Computed values

According to r²SCAN+rVV10, WOCl4 adsorbed on a full inhibitor layer of butanethiol (bound by BuSH → C4H9* + S* + ½ H2; 2.7 per nm²) on clean W(110) surface (lateral cell area: 1.48 nm²) (remark: the adsorbed precursor is ionized, so this holds only at about one per cell) has a minimum W(molecule)–H(inhibitor) distance of 2.64 Å, a h(W) of the precursor above the uppermost heavy atom of the unperturbed layer of 1.3 Å and a Bader net charge of the adsorbate of -0.75 e.